First-principles data

- Sn segregated to the Σ3 (112)[1-10] coherent twin STGB in body-centred cubic Mo, on Mo sites, solute coverage 2.74 atoms/nm²: LAK + Landauer transport (remark: the same calculation in r2SCAN missed its lab check on pure metals' clean boundaries; may not be converged) ΔRA relative to the clean boundary 0.263 fΩ m², RA product 0.939 fΩ m², mean reflection coefficient for electrons 52.0 %, area-normalised Landauer conductance, G/A 0.5537 ×10¹⁵ S/m²
- O segregated to the Σ7 (21-30)[0001] symmetric tilt GB in hexagonal close-packed Ru, solute in interstitial positions, 3.28 per nm² of boundary area: LAK + Landauer transport (remark: the same calculation in r2SCAN missed its lab check on pure metals' clean boundaries) ΔRA relative to the clean boundary 0.168 fΩ m², RA product 0.747 fΩ m², mean reflection coefficient for electrons 52.3 %, area-normalised Landauer conductance, G/A 0.6997 ×10¹⁵ S/m²
- Mn solute at the Cu Σ5(310)[001] STGB (fcc), on Cu sites, solute coverage 4.95 atoms/nm²: PBEsol + Landauer transport (remark: the same calculation in r2SCAN missed its lab check on pure metals' clean boundaries; the functionals differ widely on the added resistance; what a magnetic solute adds depends strongly on the functional; may not be converged) ΔRA relative to the clean boundary 0.095 fΩ m², RA product 0.246 fΩ m², mean reflection coefficient for electrons 22.0 %, area-normalised Landauer conductance, G/A 0.8944 ×10¹⁵ S/m²